DFT results

[BLYP] WMoSi₄C₆ in P3m1 (remark: doubtful: it includes the strain energy of another functional's geometry): enthalpy of formation = 0.1 eV/atom
[DFT (PBEsol)] Ga₂AlAs₃ in I4̄m2, under biaxial strain of -1% in the (001) plane: volume per atom = 23 Å3/atom
[DFT (PBEsol)] TaVNb2W2C6 in Amm2 (remark: doubtful: the cell and its end members may not have kept one structure): mixing enthalpy with respect to I4mm TaNbWC₃ and I4mm VNbWC₃ = 5.272 meV atom⁻¹
[SCAN0] BaMgO₂ in P4/nmm, at 16 gigapascals: calculated direct gap Eg,dir = 5.498 eV
[DFT (r2SCAN)] ordered In₀.₆Ga₀.₄Sb in R3m: volume per atom = 33 Å3/atom
[PET-MAD-S 1.6 (machine-learned potential)] Ti₃IrAgIn₃ in P6̄: lowest q = 0 optical phonon frequency ν_opt (minus sign if imaginary) = 73.52 cm^-1
[HISS] Cu₂CdSiSeTe₃ in Cm, uniaxial strain ∥ [100]: -2%: lowest q = 0 optical phonon frequency ν_opt (minus sign if imaginary) = 49.31 cm^-1
[DFT (PBEsol)] elpasolite Cs₂KAlF₆ in Fm3̄m: bulk modulus = 41 GPa
[DFT (r2SCAN)] B₂AsN in P4̄m2, under biaxial strain of +0.5% in the (001) plane: lowest q = 0 optical phonon frequency ν_opt (minus sign if imaginary) = 324.1 cm^-1
[PET-MAD-S 1.6 (machine-learned potential)] hexagonal PdTe, under biaxial strain of -2.4% in the (101̄0) plane: lowest q = 0 optical phonon frequency ν_opt (minus sign if imaginary) = 43.65 cm^-1
[DFT (PBEsol)] Zn₄SeSPo₂ in I4̄, uniaxial strain ∥ [110]: +2% (remark: without LO-TO splitting): top zone-centre optical mode = 282 cm^-1
[DFT-LDA] HfTi2Te6 in P-31m, -3% biaxial strain in the (0001) plane, other dimensions held: N(E) within ~0.2 eV of EF = 0.479 states/eV per atom
[WC] HfW₂VC₄ in P4/mmm: N(E) within ~0.2 eV of EF = 0.458 states/eV per atom
[hybrid DFT (HSE06)] BaSrCaFeO₅ in Imm2, at 4 gigapascals: calculated E_gap = 0.0 eV
[DFT (PBEsol)] Hf₂NiGa₃ in R3̄m: enthalpy of formation = -0.5 eV/atom
[DFT-LDA] ScPtAgIn in F4̄3m: calculated E_gap = 0.0 eV
[SevenNet-l3i5 (machine-learned potential)] Ag₂Cu in I4/mmm: lowest q = 0 optical phonon frequency ν_opt (minus sign if imaginary) = 92.99 cm^-1
[DFT (PBEsol)] Rh3Al in Pm-3m, on the lattice of Rh3Ga: room-temperature resistivity = 21 μΩ cm
[PET-OMat-S (machine-learned potential)] BeCd₂Zn₂Te₅ in R3m: Hill-averaged shear modulus GH = 17.88 GPa, E_VRH = 46.69 GPa, elastic stiffness coefficient c11 = 63.83 GPa, elastic stiffness coefficient c12 = 26.25 GPa, elastic stiffness coefficient c13 = 25.08 GPa, elastic stiffness coefficient c33 = 81.73 GPa
[DFT (PBEsol)] MgPd2Al in Fm-3m: N(E) within ~0.2 eV of EF = 0.377 states/eV per atom, Hill-averaged shear modulus GH = 42.81 GPa, E_VRH = 116.5 GPa, elastic stiffness coefficient c11 = 162.3 GPa, elastic stiffness coefficient c12 = 127.0 GPa, elastic stiffness coefficient c44 = 76.34 GPa
[DFT-LDA] NiAs-type MgSe in P63/mmc: Hill-averaged shear modulus GH = 37.40 GPa, E_VRH = 95.10 GPa, elastic stiffness coefficient c11 = 120.5 GPa, elastic stiffness coefficient c12 = 51.82 GPa, elastic stiffness coefficient c13 = 32.18 GPa
[r2SCAN+rVV10] Cs₂CoS₂F in P3̄m1, uniaxial strain ∥ [0001]: +2.25%: strain-induced change in total energy = 3.232 meV atom⁻¹, uniaxial stress (tension positive) = 2.144 GPa
[DFT (PBEsol)] Ag₈Al in I4/mmm, under biaxial strain of +1.5% in the (110) plane: volume per atom = 17 Å3/atom
[hybrid DFT (HSE06)] zircon LuVO₄, under biaxial strain of +2.4% in the (001) plane: a-axis lattice constant = 7.204 Å, c-axis length = 6.134 Å, mass density = 6.048 g/cc, average nearest-neighbor distance = 1.805 Å, shortest Lu–X distance (X in the first shell) = 2.333 Å, first-shell Lu bond distance (max.) = 2.385 Å [observed: LuVO4 (zircon-type, I41/amd): density = 6.266 g/cm³ (single crystal, 296 K, X-ray density, single-crystal X-ray diffraction); unstrained LuVO4 (zircon type, I41/amd): a = 7.024, c = 6.232 Å]